triclinic C12H12Cl4AuN2 in P-1
functional: HSE06+D3(BJ)
density of states within about 0.4 eV of the Fermi energy: 0.088 states/eV per atom

MgMnCoPt in P-42m, +2% biaxial strain in the (100) plane, other dimensions held
functional: PBEsol
density of states within about 0.4 eV of the Fermi energy: 0.897 states/eV per atom
spin polarization around the Fermi energy: 4.90 %
maximum site-projected spin moment: 3.231 Bohr magnetons
energy difference ΔE with respect to the unstrained lattice: 10.75 meV per atom
half-trace of the in-plane stress tensor (compression negative): 5.804 GPa

tetragonal ZnMgSrSi2 in I-4m2
functional: MS2
density of states within about 0.4 eV of the Fermi energy: 0.227 states/eV per atom

monoclinic Ti6C5S in C2/m
functional: PBEsol
density of states within about 0.4 eV of the Fermi energy: 0.299 states/eV per atom

monoclinic Ni3PdTi2ZrP4 in Pm, +1.5% biaxial strain in the (001) plane
functional: r2SCAN
density of states within about 0.4 eV of the Fermi energy: 0.408 states/eV per atom
energy difference ΔE with respect to the unstrained lattice: 5.138 meV per atom
half-trace of the in-plane stress tensor (compression negative): 3.978 GPa

orthorhombic GaNiMgO4 in Imma
functional: LDA+U
density of states within about 0.4 eV of the Fermi energy: 0.114 states/eV per atom
spin polarization around the Fermi energy: 99.48 %
maximum site-projected spin moment: 1.194 Bohr magnetons

trigonal ordered Hf0.5Zr0.5Cr2 in P-3m1
functional: HISS
density of states within about 0.4 eV of the Fermi energy: 0.513 states/eV per atom

orthorhombic CoFeSi in Pnma, at 10 GPa
functional: r2SCAN
density of states within about 0.4 eV of the Fermi energy: 0.648 states/eV per atom
spin polarization around the Fermi energy: -43.10 %
maximum site-projected spin moment: 2.454 Bohr magnetons

monoclinic Au3Cu5Co2Fe2 in Cm, -1.5% biaxial strain in the (001) plane
functional: PBEsol
density of states within about 0.4 eV of the Fermi energy: 0.644 states/eV per atom
spin polarization around the Fermi energy: -52.71 %
maximum site-projected spin moment: 2.760 Bohr magnetons
energy difference ΔE with respect to the unstrained lattice: 3.470 meV per atom
half-trace of the in-plane stress tensor (compression negative): -3.103 GPa

VMo3B4 in P-1
functional: r2SCAN-L
density of states within about 0.4 eV of the Fermi energy: 0.516 states/eV per atom

Mo4MnGaSe8 in F-43m
functional: BEEF-vdW
density of states within about 0.4 eV of the Fermi energy: 0.406 states/eV per atom
spin polarization around the Fermi energy: -77.72 %
maximum site-projected spin moment: 2.794 Bohr magnetons

trigonal WMo2V8Hf in P3m1, at 5 GPa
functional: optPBE-vdW
density of states within about 0.4 eV of the Fermi energy: 0.816 states/eV per atom